Computed values

[r²SCAN] ScNiRhAu [Pmmm]: avg. Bader charge (Sc) = 1.62 e, avg. Bader charge (Ni) = -0.09 e, avg. Bader charge (Rh) = -0.65 e, avg. Bader charge (Au) = -0.87 e
[r²SCAN] Y5Pd4Ga [P4/mmm]: volume-normalised absorption cross-section of a small spherical particle in water over 400–700 nm = 27 μm²/μm³, volume-normalised absorption cross-section of a small spherical particle in water over 700–1350 nm = 7.2 μm²/μm³
[r²SCAN] Ta5Ni [C2/m]: atomic volume = 16.9 Å3/atom
[r²SCAN] Pb2PtNpO6 [C2/m]: distance between the nearest neptunium and oxygen atoms = 1.91 Å, distance between the nearest platinum and oxygen atoms = 2.02 Å, distance between the nearest lead and oxygen atoms = 2.51 Å